Computed values

aqueous cleavage of the Si-O bond of SiH(CH<sub>3</sub>)<sub>2</sub>-OSiH<sub>3</sub> (a cluster model of a silylated oxide or low-k film) by F⁻, 3 additional explicit water molecules, 1 M etchant, associative mechanism by r²SCAN-D4/SMD//B3LYP-D4 (remark: this method missed its lab check) → Gibbs energy barrier at 25 °C (largest rise from the reactants or any minimum reached first) 64.2 kJ/mol, log10 of the Eyring rate per bond in s⁻¹ (25 °C, 1 mol/L of etchant) 1.6
aqueous-phase Si–N bond cleavage by H2O in the silicon nitride model cluster SiF<sub>3</sub>-NHSiH<sub>3</sub>, model with 6 extra explicit waters, reacting associatively in pure water by ωB97M-V/C-PCM//B3LYP-D4 (remark: this method missed its lab check; rough, as its top isn't a saddle; ωB97M-V's Si-N barriers are far below those from measured etch rates) → Gibbs energy barrier at 25 °C (largest rise from the reactants or any minimum reached first) 31.9 kJ/mol, log10 of the Eyring rate per bond in s⁻¹ (25 °C, in pure water) 7.2
H<sub>3</sub>PO<sub>4</sub> attack on a WO<sub>2</sub>(OH)-OWO<sub>2</sub>OH cluster representing WO<sub>3</sub> with W–O bond rupture in aqueous medium, 3 additional explicit water molecules, 1 M etchant, pathway in which the metal first binds the incoming group by ωB97M-V/SMD//B3LYP-D4 (remark: this method missed its lab check; the metal has fewer neighbors than in many solids, so may react far more easily than its film; the metal may hold too few waters; ωB97M-V's barriers on metals are below measured ones; forms with a further bridge, which can be much lower, were left out) → Gibbs energy barrier at 25 °C (largest rise from the reactants or any minimum reached first) 50.1 kJ/mol, log10 of the Eyring rate per bond in s⁻¹ (25 °C, 1 mol/L of etchant) 4.0
reaction in which Br<sub>2</sub> in water oxidizes the indium–nitrogen bond of the InN model cluster InCl<sub>2</sub>(H<sub>2</sub>O)-NH<sub>2</sub>, 1 M etchant, +3 explicit H2O, multi-step oxidation by PBE0-D3(BJ)/SMD//B3LYP-D4 (remark: this method missed its lab check; rough, as its top isn't a saddle; the metal has fewer neighbors than in many solids, so may react far more easily than its film; the metal may hold too few waters; ωB97M-V's barriers on metals are below measured ones) → Gibbs energy barrier at 25 °C (largest rise from the reactants or any minimum reached first) 71.3 kJ/mol, log10 of the Eyring rate per bond in s⁻¹ (25 °C, 1 mol/L of etchant) 0.3
Si-O bond cleavage of Si(OH)<sub>2</sub>-O in ring Si(OH)<sub>2</sub>O(SiH<sub>2</sub>O) (strained-SiO<sub>2</sub> cluster model) by H2O with NH<sub>3</sub> assistance, in aqueous solution, 3 additional explicit water molecules, 1 M etchant, associative mechanism by PBE0-D3(BJ)/SMD//B3LYP-D4 (remark: this method missed its lab check) → Gibbs energy barrier at 25 °C (largest rise from the reactants or any minimum reached first) 24.6 kJ/mol, log10 of the Eyring rate per bond in s⁻¹ (25 °C, 1 mol/L of etchant) 8.5
aqueous cleavage of the Si-O bond of Si(C(CH3)3)(CH3)2-OSiH3 (a cluster model of a silylated oxide or low-k film) by OH⁻, 3 additional explicit water molecules, 1 M etchant, associative mechanism by ωB97M-V/SMD//B3LYP-D4 (remark: this method missed its lab check) → Gibbs energy barrier at 25 °C (largest rise from the reactants or any minimum reached first) 86.5 kJ/mol, log10 of the Eyring rate per bond in s⁻¹ (25 °C, 1 mol/L of etchant) -2.4, log10 of the second-order Eyring rate constant per bond in L mol⁻¹ s⁻¹ (25 °C, dilute limit) -2.4
HF attack on a Ti(OH)<sub>3</sub>-OTi(OH)<sub>3</sub> cluster representing TiO<sub>2</sub> with Ti–O bond rupture in aqueous medium, 4 additional explicit water molecules, 1 M etchant, pathway in which the metal first binds the incoming group by r²SCAN-D4/SMD//B3LYP-D4 (remark: this method missed its lab check; the metal has fewer neighbors than in many solids, so may react far more easily than its film; the metal may hold too few waters; ωB97M-V's barriers on metals are below measured ones; forms with a further bridge, which can be much lower, were left out) → Gibbs energy barrier at 25 °C (largest rise from the reactants or any minimum reached first) 48.9 kJ/mol, log10 of the Eyring rate per bond in s⁻¹ (25 °C, 1 mol/L of etchant) 4.2
Si-H oxidation of Si(OH)<sub>3</sub>-H by H<sub>2</sub>SO<sub>5</sub>(aq), nonconcerted oxidation, 3 additional explicit H₂O, 1 M preformed etchant complex by PBE0-D3(BJ)/SMD//B3LYP-D4 (remark: this method missed its lab check) → Gibbs energy barrier at 25 °C (largest rise from the reactants or any minimum reached first) 77.4 kJ/mol, log10 of the Eyring rate per bond in s⁻¹ (25 °C, 1 mol/L of preassociated etchant) -0.8
Ge silicate Ge-O scission by HF with H<sub>3</sub>O⁺ (aqueous, cluster model GeF<sub>3</sub>-OSi(OH)<sub>3</sub>), reactants plus 3 explicit H2O, preformed etchant complex conc. 1 M, associative mechanism, alt. to lowest path found by PBE0-D3(BJ)/SMD//B3LYP-D4 (remark: this method missed its lab check; rough, as a constrained structure stands in for a saddle) → Gibbs energy barrier at 25 °C (largest rise from the reactants or any minimum reached first) 32.9 kJ/mol
aqueous cleavage of the Si-O bond of Si(OH)3-OC(O)CH3 (a cluster model of deposited SiO2) by HF with H3O⁺, 3 additional explicit water molecules, 1 M preassociated etchant, associative pathway by ωB97M-V/C-PCM//B3LYP-D4 (remark: this method missed its lab check) → Gibbs energy barrier at 25 °C (largest rise from the reactants or any minimum reached first) 51.9 kJ/mol, log10 of the Eyring rate per bond in s⁻¹ (25 °C, 1 mol/L of preassociated etchant) 3.7
reaction of H<sub>2</sub>SO<sub>5</sub> with SiF<sub>2</sub>-Si in aqueous solution (Si-Si bond oxidation, (100)-like edge of a Si10 cage cluster capped with H), nonconcerted oxidation, 3 additional explicit H₂O, 1 M preformed etchant complex by ωB97M-V/C-PCM//B3LYP-D4 (remark: this method missed its lab check) → Gibbs energy barrier at 25 °C (largest rise from the reactants or any minimum reached first) 111.4 kJ/mol, log10 of the Eyring rate per bond in s⁻¹ (25 °C, 1 mol/L of preassociated etchant) -6.7
the aqueous cleavage of the Si-F bond of Si(OH)3-F by acid hydrolysis with H3O⁺, 6 further explicit waters, etchant at 1 mol/L, associative path by r²SCAN-D4/SMD//B3LYP-D4 (remark: this method missed its lab check; probably too high, as the hydronium must stay beside the bond) → Gibbs energy barrier at 25 °C (largest rise from the reactants or any minimum reached first) 64.7 kJ/mol, log10 of the Eyring rate per bond in s⁻¹ (25 °C, 1 mol/L of etchant) 1.5
reaction of Si(NHSiH<sub>3</sub>)<sub>2</sub>(NH<sub>2</sub>)-NH<sub>2</sub> (Si3N4 cluster model) with two HF in water to break the Si–N bond, 3 additional explicit water molecules, 1 M preassociated etchant, associative pathway by PBE0-D3(BJ)/SMD//B3LYP-D4 (remark: this method missed its lab check; ωB97M-V's Si-N barriers are far below those from measured etch rates) → Gibbs energy barrier at 25 °C (largest rise from the reactants or any minimum reached first) 38.3 kJ/mol, log10 of the Eyring rate per bond in s⁻¹ (25 °C, 1 mol/L of preassociated etchant) 6.1
Si(NH<sub>2</sub>)<sub>2</sub>-NH Si-N bond of the silicon nitride model ring Si(NH<sub>2</sub>)<sub>2</sub>NH(SiH<sub>2</sub>NH)<sub>3</sub> broken by HF with H<sub>3</sub>O⁺ in water, 3 additional explicit water molecules, 1 M preassociated etchant, associative pathway by LC-ωPBE-D3(BJ)/SMD//B3LYP-D4 (remark: this method missed its lab check; another path, with a much lower barrier, may be taken instead; ωB97M-V's Si-N barriers are far below those from measured etch rates) → Gibbs energy barrier at 25 °C (largest rise from the reactants or any minimum reached first) 51.5 kJ/mol, log10 of the Eyring rate per bond in s⁻¹ (25 °C, 1 mol/L of preassociated etchant) 3.8
HF<sub>2</sub>⁻-mediated aqueous cleavage, with NH<sub>4</sub>⁺, of the Si-Si bond of SiF-Si at a cage corner, in a ten-atom silicon cluster model capped with H mimicking a (111) face, 3 additional explicit water molecules, 1 M preassociated etchant, associative pathway by PBE0-D3(BJ)/SMD//B3LYP-D4 (remark: this method missed its lab check) → Gibbs energy barrier at 25 °C (largest rise from the reactants or any minimum reached first) 93.5 kJ/mol, log10 of the Eyring rate per bond in s⁻¹ (25 °C, 1 mol/L of preassociated etchant) -3.6
Si-O hydrolysis step in acidic wet etching of low-k OSG (modeled by the Si(CH<sub>3</sub>)F<sub>2</sub>-OSiH<sub>3</sub> cluster) with aqueous H<sub>3</sub>O⁺, +3 explicit H2O, 1 M etchant, associative route, 2nd alternative to the lowest route found by ωB97M-V/C-PCM//B3LYP-D4 (remark: this method missed its lab check; probably too high, as the hydronium must stay beside the bond) → Gibbs energy barrier at 25 °C (largest rise from the reactants or any minimum reached first) 111.3 kJ/mol